When Nb2WCrN4 [Amm2] (-1% biaxial strain in the (001) plane) is calculated with PBE, the density of states within about 0.2 eV of the Fermi level is 0.352 states/eV per atom, the spin polarisation near the Fermi level is 60.01 % and the largest spin moment on one atom is 1.505 μB.